Calculated properties

L12 NbRu₃; MS-PBEl; electronic density of states near the Fermi level (within about 0.4 eV): 1.051 states/eV per atom